Computed values

Si-I, substitutional S impurity (SSi), ground-state structure at each charge state q; r2SCAN; Ω_rel for q = +2 with EF at the valence-band maximum 0.4 Å³; relaxation volume in charge state +2 with the Fermi level at the conduction band minimum -5.3 Å³; strain derivative of the defect formation energy, dE_f/dε, for biaxial tension in the (001) plane, q = +2, EF at the VBM -3 meV/%; ∂E_form/∂ε for [110] uniaxial loading with free lateral relaxation, tensile strain positive, charge +2, Fermi energy at the VBM -1 meV/%
B4 ZnO, Zn-site Ir (IrZn), charge +3, atom: O with 1 Ir at 1.88 Å and 3 Zn at 2.11 to 2.18 Å, 1.9 Å from the defect; r2SCAN; ground-state partial charge on oxygen from Bader analysis -1.00 e; defect-induced change in the Bader charge on oxygen 0.27 e
Si–Ge bond-breaking step in the wet etching of SiGe (modeled by the Si(GeH3)(OH)2-GeH3 cluster) by aqueous HF with HCl, with 3 extra water molecules treated explicitly, 1 mol L⁻¹ preassembled etchant, via an associative pathway; ωB97M-V/SMD//B3LYP-D4 (remark: this method missed its lab check); ΔG of the reactant complex vs. separated reactants (25 °C) 19.0 kJ/mol; activation free energy ΔG‡ from the isolated reactants to TS1 at 25 °C (H transfer with formation of the Si-F bond) 65.6 kJ/mol; relative Gibbs energy of intermediate 1 (adduct, 25 °C, separated reactants = 0) 56.8 kJ/mol; relative free energy of TS2 at 25 °C (Si-Ge cleavage, separated reactants taken as zero) 66.9 kJ/mol; ΔG of the second intermediate vs. separated reactants (bond broken, new group bound to the center, 25 °C) 56.4 kJ/mol; free energy of the product complex with respect to the isolated reactants at 25 °C -98.4 kJ/mol
initially bare W(110), after adsorbing 21.2 O per nm², 0.85 nm² cell; r²SCAN+rVV10 (remark: a rebuilt layer, which a real surface needn't reach; this coverage is unstable against its neighbours, or a lower structure was missed; this method missed its lab check on level shifts); φ 6.16 eV; work function change upon surface modification 1.22 eV
diamond (100) surface, initially bare with (2×1) symmetric dimers, with 15.8 × 10¹⁴ F atoms/cm² adsorbed, reaction F(g) → F(surface), simulation cell with a 1.01 nm² cross-section parallel to the surface; r²SCAN+rVV10 (remark: this method missed its lab check on metals; r2SCAN+rVV10's magnetism here may be an artefact); average ΔE of reaction over the coverage range from zero to the present coverage -4.68 eV
zinc-blende GeSi (F-43m), Au on Ge's site; HSE06; upper limit of the stable charge-state range 1 e
zinc-blende GaAs (F-43m), vacancy of Ga next to interstitial H, charge 0, spin 1, about Cs symmetry, nucleus: H with 1 As at 1.51 Å, part of the defect, 2.95 Å from the atom with the most spin; r²SCAN on HSE06 geometries (remark: the ground state is unsure); A_iso(¹H) 1.65 MHz; axial component b of the ¹H hyperfine tensor (with A∥ = a + 2b) 0.68 MHz; atomic spin population (Voronoi partitioning) 0.034 electrons
reaction Sb(OH)(g) + e⁻ → Sb(g) + OH⁺(g) + 2e⁻; r²SCAN-D4//ωB97X-D3(BJ) (remark: not checked against measurements); thermodynamic threshold energy at 0 K 16.04 eV